Simulation summary

## cubic LiMgPdSb in F-43m, No. 216
r2SCAN results
theoretical density: 6.27 g/cm³
energy relative to competing phases: 91 meV per atom
crystal binding energy relative to isolated atoms: 3.09 eV atom⁻¹
density of states at the Fermi level: 0.10 per eV per atom

## tetragonal PdZr2 in I4/mcm, No. 140
r2SCAN results
theoretical density: 7.93 g/cm³
energy relative to competing phases: 14 meV per atom
crystal binding energy relative to isolated atoms: 5.63 eV atom⁻¹
density of states at the Fermi level: 1.04 per eV per atom
observed: PdZr2 (amorphous): density 7.97 g/cm³ (melt-spun metallic glass, nominal composition)

## BaSeO3 in P21/m
r2SCAN results
theoretical density: 5.01 g/cm³
energy relative to competing phases: -145 meV per atom
crystal binding energy relative to isolated atoms: 4.67 eV atom⁻¹

## tetragonal NZr2 in P4_2/mnm, No. 136
r2SCAN results
theoretical density: 6.74 g/cm³
crystal binding energy relative to isolated atoms: 6.77 eV atom⁻¹
density of states at the Fermi level: 0.435 per eV per atom

## rhombohedral CaSe2Sn in R-3m, No. 166
r2SCAN results
theoretical density: 4.84 g/cm³
energy relative to competing phases: 72 meV per atom
crystal binding energy relative to isolated atoms: 3.92 eV atom⁻¹

## FeAlGe in I4mm
r2SCAN results
theoretical density: 6.57 g/cm³
energy relative to competing phases: 122 meV per atom
crystal binding energy relative to isolated atoms: 4.09 eV atom⁻¹
density of states at the Fermi level: 0.23 per eV per atom

## orthorhombic Al4MgNi in Cmcm, No. 63
r2SCAN results
theoretical density: 3.26 g/cm³
energy relative to competing phases: 29 meV per atom
crystal binding energy relative to isolated atoms: 3.71 eV atom⁻¹
density of states at the Fermi level: 0.30 per eV per atom

## cubic CdSc2Te4 in Fd-3m, No. 227
r²SCAN+rVV10 results
theoretical density: 5.33 g/cm³
energy relative to competing phases: 8 meV per atom
crystal binding energy relative to isolated atoms: 3.97 eV atom⁻¹

## hexagonal Ca5Sb3 in P6_3/mcm, No. 193
r²SCAN+rVV10 results
theoretical density: 3.85 g/cm³
energy relative to competing phases: 9 meV per atom
crystal binding energy relative to isolated atoms: 3.62 eV atom⁻¹
density of states at the Fermi level: 0.09 per eV per atom

## C11b Ni2Ta
r2SCAN results
theoretical density: 12.82 g/cm³
energy relative to competing phases: 5 meV per atom
crystal binding energy relative to isolated atoms: 6.04 eV atom⁻¹
density of states at the Fermi level: 0.39 per eV per atom

## monoclinic Br3Hg2Te in P2_1/c, No. 14
r²SCAN+D4 results
theoretical density: 6.76 g/cm³
energy relative to competing phases: 0 meV per atom

## YIrSi in P213
r2SCAN results
theoretical density: 8.55 g/cm³
energy relative to competing phases: 63 meV per atom
crystal binding energy relative to isolated atoms: 6.38 eV atom⁻¹
density of states at the Fermi level: 0.24 per eV per atom

## Ni14Pt2Si16C in P1, no spin
r2SCAN results
theoretical density: 6.82 g/cm³
crystal binding energy relative to isolated atoms: 5.19 eV atom⁻¹
density of states at the Fermi level: 0.285 per eV per atom

## tetragonal Cr2NbO6 in P4_2/mnm, No. 136
r²SCAN+U results
theoretical density: 5.21 g/cm³
energy relative to competing phases: 23 meV per atom
density of states at the Fermi level: 0.21 per eV per atom

## monoclinic Ge2Se7Sr3 in P2_1/c, No. 14
r²SCAN+rVV10 results
theoretical density: 4.81 g/cm³
energy relative to competing phases: 6 meV per atom
crystal binding energy relative to isolated atoms: 4.09 eV atom⁻¹

## hexagonal NiSn2Zr6 in P-62m, No. 189
r2SCAN results
theoretical density: 7.23 g/cm³
energy relative to competing phases: -6 meV per atom
crystal binding energy relative to isolated atoms: 5.52 eV atom⁻¹
density of states at the Fermi level: 0.82 per eV per atom